{"compound": "CdZnSb2", "space_group": "P21/c", "system": "temperature: 600, bands: hse06, carriers: electrons, doping: 19", "method": "perturbation theory (r²SCAN)", "high-frequency dielectric constant used as input to AMSET": 21.7}
{"compound": "half-Heusler ScNiBi", "system": "temperature: 300, bands: hse06, carriers: holes, doping: 19", "method": "perturbation theory (r²SCAN)", "high-frequency dielectric constant used as input to AMSET": 19.6}
{"compound": "PbSn3Se4", "space_group": "Pm, #6", "system": "temperature: 900, bands: hse06, carriers: electrons, doping: 19", "method": "perturbation theory (r²SCAN)", "high-frequency dielectric constant used as input to AMSET": 14.8}
{"compound": "NaAg3Ni2O6", "space_group": "R-3c, #167", "system": "temperature: 600, bands: hse06, carriers: electrons, doping: 19", "method": "perturbation theory (r²SCAN)", "high-frequency dielectric constant used as input to AMSET": 13.5}
{"compound": "Sc5Pt2Au3PbSn2Bi2", "space_group": "Imm2", "system": "temperature: 300, bands: hse06, carriers: holes, doping: 19", "method": "perturbation theory (r²SCAN)", "high-frequency dielectric constant used as input to AMSET": 22.9}
{"compound": "Be2AsN3", "space_group": "Imm2, #44", "system": "temperature: 300, bands: hse06, carriers: holes, doping: 19", "method": "perturbation theory (r²SCAN)", "high-frequency dielectric constant used as input to AMSET": 4.9}
{"compound": "KNaAl2Sb8", "space_group": "P21/m, #11", "method": "perturbation theory (r²SCAN)", "high-frequency dielectric constant used as input to AMSET": 12.3}
{"compound": "Pd3TeO6", "space_group": "C2/m, #12", "system": "temperature: 900, bands: hse06, carriers: electrons, doping: 19", "method": "perturbation theory (r²SCAN)", "high-frequency dielectric constant used as input to AMSET": 8.5}
{"compound": "CdZn2O3", "space_group": "Cc", "method": "perturbation theory (r²SCAN)", "high-frequency dielectric constant used as input to AMSET": 5.6}
{"compound": "CaPb3Te4", "space_group": "Pm-3m, #221", "system": "temperature: 600, bands: hse06, carriers: holes, doping: 19", "method": "perturbation theory (r²SCAN)", "high-frequency dielectric constant used as input to AMSET": 18.0}
{"compound": "SbSe", "space_group": "P21/m, #11", "system": "temperature: 600, bands: hse06, carriers: electrons, doping: 19", "method": "perturbation theory (r²SCAN)", "high-frequency dielectric constant used as input to AMSET": 17.6}
{"compound": "Cu2SiTe3", "space_group": "Cc, #9", "system": "temperature: 900, bands: hse06, carriers: electrons, doping: 19", "method": "perturbation theory (r²SCAN)", "high-frequency dielectric constant used as input to AMSET": 14.6}
{"compound": "SnGeTe2", "space_group": "R3m, #160", "method": "perturbation theory (r²SCAN)", "high-frequency dielectric constant used as input to AMSET": 38.8}
{"compound": "AcAs", "space_group": "Fm-3m, #225", "system": "temperature: 300, bands: hse06, carriers: electrons, doping: 19", "method": "perturbation theory (r²SCAN)", "high-frequency dielectric constant used as input to AMSET": 13.9}
{"compound": "Cu3Au3Nb2Se8", "space_group": "P222", "method": "perturbation theory (r²SCAN)", "high-frequency dielectric constant used as input to AMSET": 7.4}
{"compound": "orthorhombic beryllium silicon nitride", "space_group": "Pna21, #33", "system": "temperature: 300, bands: hse06, carriers: holes, doping: 19", "method": "perturbation theory (r²SCAN)", "high-frequency dielectric constant used as input to AMSET": 4.3}
{"compound": "Pt3SnO8", "space_group": "P21/c, #14", "system": "temperature: 900, bands: hse06, carriers: electrons, doping: 19", "method": "perturbation theory (r²SCAN)", "high-frequency dielectric constant used as input to AMSET": 9.3}
{"compound": "Sc2O3 (scandia)", "space_group": "R-3c, #167", "system": "temperature: 900, bands: hse06, carriers: electrons, doping: 19", "method": "perturbation theory (r²SCAN)", "high-frequency dielectric constant used as input to AMSET": 4.4}
{"compound": "LiZr2Rh2CuSn2", "space_group": "R3m", "system": "temperature: 600, bands: hse06, carriers: holes, doping: 19", "method": "perturbation theory (r²SCAN)", "high-frequency dielectric constant used as input to AMSET": 22.8}
{"compound": "Al2Te5", "space_group": "I4/m, #87", "system": "temperature: 300, bands: hse06, carriers: electrons, doping: 19", "method": "perturbation theory (r²SCAN)", "high-frequency dielectric constant used as input to AMSET": 11.0}
{"compound": "HgZnGa4O8", "space_group": "F-43m, #216", "system": "temperature: 300, bands: hse06, carriers: electrons, doping: 19", "method": "perturbation theory (r²SCAN)", "high-frequency dielectric constant used as input to AMSET": 4.3}
{"compound": "TlBiTeSe", "space_group": "R3m, #160", "system": "temperature: 300, bands: hse06, carriers: holes, doping: 19", "method": "perturbation theory (r²SCAN)", "high-frequency dielectric constant used as input to AMSET": 19.1}
{"compound": "ZnSb2O6", "space_group": "P42/mnm", "method": "perturbation theory (r²SCAN)", "high-frequency dielectric constant used as input to AMSET": 4.2}
{"compound": "paracostibite cobalt antimony sulfide", "system": "temperature: 900, bands: hse06, carriers: electrons, doping: 19", "method": "perturbation theory (r²SCAN)", "high-frequency dielectric constant used as input to AMSET": 21.0}